Computed values

Ga on Zr's site next to La on Zr's site in monoclinic ZrO2 (P21/c) (charge -1, spin 1/2, about C1 symmetry, nucleus: Zr with 7 O at 2.07 to 2.22 Å, 2.18 Å from the atom with the most spin) was studied in hybrid DFT (HSE06) (remark: this charge is never the stable one; the isotropic part lacks core polarization), where its anisotropic component (A∥ − A_iso)/2 of the ⁹¹Zr hyperfine tensor equals 0.29 MHz.
Within PBEsol on HSE06 geometries, Al on Zr's site next to Ti on Hf's site in HfZrO4 (Pc) (polar orthorhombic phase, Hf and Zr in alternate (001) planes, charge 0, spin 1/2, about C1 symmetry, nucleus: Zr with 7 O at 2.03 to 2.46 Å, 2.46 Å from the atom with the most spin) (remark: a lower, rearranged state exists; the isotropic part lacks core polarization) is found to have an anisotropic component (A∥ − A_iso)/2 of the ⁹¹Zr hyperfine tensor of -0.27 MHz.